DFT results

With PET-MAD-S 1.6 (machine-learned potential), we obtain for hafnium platinum selenide (HfPtSe4) (P2/m) (remark: doubtful: it includes the strain energy of another functional's geometry) a heat of formation of -0.9 eV/atom.
With DFT-PBEsol, we obtain for In6P4SbAs (Pm) a heat of formation of -0.2 eV/atom.
Calculations on yttrium scandium aluminum nitride (YScAlN3) (Imm2) with DFT-PBEsol yield a heat of formation of -1.6 eV/atom.
Calculations on lithium cobalt indium antimonide (LiCo6In3Sb3) (P-6m2) with SevenNet-0 (machine-learned potential) yield a heat of formation of -0.1 eV/atom.
With PET-OMat-S (machine-learned potential), we obtain for iron thallium selenide (Fe3TlSe3) (P6_3/m) a heat of formation of -0.3 eV/atom.
With DFT (LDA), we obtain for potassium sodium telluride (K5NaTe3) (P-62m) a heat of formation of -0.9 eV/atom.
Calculations on YVO2Se2 (P-4m2) with DFT-PBE yield a heat of formation of -1.3 eV/atom.
With PET-OMAD-S (machine-learned potential), we obtain for NbSiC2 (P3m1) a heat of formation of 0.1 eV/atom.